| Compound | Space group | Case | Functional | Remark | Result |
|---|---|---|---|---|---|
| unmodified GaN (10-10) surface | - | ordered monolayer of the amine C18H39N (R-NH2 → RNH2*, R = octadecyl), Γ = 2.43 molecules nm⁻², 2/cell | BEEF-vdW on rev-vdW-DF2 geometries | not checked against measurements; protons moved, so the layer isn't quite the equation's product | reaction energy per molecule relative to the uncoated surface and gas-phase molecules (negative = favorable) -2.86 eV |
| ferroelectric orthorhombic HfO2 | - | hafnium-site tungsten, charge -1, spin 3/2, about C1 symmetry, nucleus: Hf with 7 O at 2.04 to 2.23 Å, 3.41 Å from the atom with the most spin | r2SCAN on HSE06 geometries | the electron may be partly the host's own | net unpaired spin inside the atomic Voronoi polyhedron 0.008 electrons |
| ligand redistribution MoO2Br2(g) + SiCl(CH3)3(g) → MoO2BrCl(g) + SiBr(CH3)3(g) | - | - | PW6B95-D3(BJ)//ωB97X-D3(BJ) | not checked against measurements | 298 K reaction enthalpy 9.4 kJ mol⁻¹ |
| NH3-assisted hydrolysis of the Si–O bond in Si(OH)3-OH in water | - | 3 additional explicit water molecules, 1 M etchant, associative mechanism | ωB97M-V/C-PCM//B3LYP-D4 | this method missed its lab check; the change with temperature is unreliable | log10 of the per-bond transition state theory rate in s⁻¹ at 80 °C in 1 M etchant 2.3 |
| AlN(0001) with 75% F coverage relative to the top-layer Al sites | - | surface Al atom (bonded to 3 N, and to F of the adsorbate; 1.7 Å below the adsorbate-free surface's top heavy atom) beside reacted CF2 (split into C (on Al and N) and 2 × F (on Al)), adsorbate coverage of 1.00 per nm² | r2SCAN ΔSCF on r2SCAN+rVV10 geometries | its lab check passed, but had no case like this; the slab has an unscreened polarization field; the slab's own field lowers the top's lines by roughly 0.55 eV against the substrate's; other products may be lower | Al 2p3/2 BE shift from the substrate signal -0.07 eV; initial-state Al 2p3/2 chemical shift referenced to the substrate signal -0.50 eV |
| lone vanadium atom on a free-standing one-layer 1H-WSe2 membrane with a top-side Se vacancy dimer | - | - | HSE06+rVV10 on r2SCAN+rVV10 geometries | the same calculation in r2SCAN+rVV10 missed its lab check | binding energy at the most stable site, relative to the free atom (positive = bound) 3.82 eV; energy of the transition state for crossing the sheet, with the free atom as zero -0.72 eV; ΔE at the most stable site, relative to an adatom on the defect-free sheet -2.61 eV; energy relative to an adatom on the pristine sheet at the transition state for passing through 0.49 eV |
| bare α-Al2O3(0001) | - | Cl atom (in Cl5W; bonded to W, and to Al of the surface; Cl-W 2.87 Å, Cl-surface Al 2.23 Å) of reacted WCl6 (split into Cl5OW (with O from the slab, on Al) and Cl (on Al)), coverage 0.73 per nm² | HSE06 ΔSCF on r2SCAN+rVV10 geometries | not checked against measurements; other products may be lower | Cl 2p3/2 binding energy shift relative to Cl bonded to W in gas-phase WCl6 -1.88 eV |
| a-InGaZnO4, initially bare, after adding HF at 1.7 nm⁻² | - | recoil ejection of F from the surface, PKA: F with 1 F–Ga bond to the surface, depth from topmost atom: 0.36 Å, E_PKA = 6.48 eV, direction: outward normal, cell: 1.16 nm², temperature: 0 K, one trajectory | r2SCAN molecular dynamics | a learned potential made the glass | ΔE_pot at 6.85 fs 1.13 eV; ΔE_pot at 14.69 fs 2.58 eV; ΔE_pot at 23.61 fs 3.62 eV; ΔE_pot at 34.11 fs 4.31 eV; ΔE_pot at 46.11 fs 4.72 eV; ΔE_pot at 59.61 fs 4.97 eV |
| exit-channel complex of the gas-phase In(CH3)3 + Si2Cl6 → In(SiCl3)(CH3)2 + SiCl3CH3 silylation | - | total electron spin 0 | ωB97X-D3(BJ) | - | S − ΣS(free reactants) at 298 K, 1 bar -171.9 J/(mol K); bond length d_In–Cl of the additional bond between the two reacting species 2.87 angstrom; In-Cl MBO (additional reactant–reactant bond) 0.21; Hirshfeld partial charge summed over the first reactant's atoms 0.04 e |
| HfZrO4 | P-1 | Li on Hf's site, an ordered alloy | hybrid DFT (HSE06) | - | minimum Li–O interatomic distance in charge state +1 1.90 angstrom; lithium displacement from the lattice site in the +1 charge state 0.79 angstrom; minimum Li–O interatomic distance in charge state 0 1.91 angstrom; lithium displacement from the lattice site in the 0 charge state 0.54 angstrom; minimum Li–O interatomic distance in charge state -1 1.96 angstrom; lithium displacement from the lattice site in the -1 charge state 0.33 angstrom |
| an O dangling bond (backed by one Si) near the interface of SiO2 on Si(001) (model 3) | - | 5.3 Å into the amorphous SiO2 from interface 1, total charge 0, reaction: O-H + H′2 → O-H′ + HH′ | hybrid DFT (HSE06) | one path at one site in one model; the products have a lower arrangement; this method missed its lab check | reverse reaction barrier 2.90 eV; energy difference between final and initial states, E_f − Ei -0.09 eV |
| B segregant at the N-terminated Ir(111)/WC-type TaN(0001) coincidence interface | - | most stable site, solute coverage 1 atom per 1.02 nm², 16:13 coincidence cell, 13.9° rotation, TaN strained 2.7% and 2.7% | DFT (r2SCAN) | an idealized interface, with no sites tried inside the TaN | nearest N neighbour distance from the B solute 1.38 angstrom; nearest Ir neighbour distance from the B solute 1.90 angstrom; Bader charge of the boron solute 1.35 e; boron solute atomic volume from Voronoi analysis 16.3 Å3 |